Calculated properties

At the PBE+D3(BJ) level, TiAsCl (P3m1, #156) ((0001) biaxial strain, ε = -0.5%) shows a lowest zone-center optical phonon frequency (negative if imaginary) of 141.4 cm⁻¹.
According to PBE+D3(BJ), In₃Sb₃SeTe₈ (Cm, #8) ((001) biaxial strain, ε = +0.8%) has a longest Se–neighbour distance in the first coordination sphere of 2.765 Å and an ε_zz (z normal to the (001) plane) of -1.080 %.
At the GFN1-xTB (tight binding) level, ZrSi₄C₃Ge₂ (R3m, #160) (under an applied pressure of 3 GPa) (remark: doubtful: this method may have relaxed the cell to another structure than the given one) shows an average volume per atom of 15.7 A^3/atom.
At the GGA-PBE level, NiCuAl (P3m1, #156) shows a density of states within about 0.2 eV of the Fermi energy of 0.533 states/eV per atom and a mean carrier speed at the Fermi energy of 4.898 10⁵ m/s.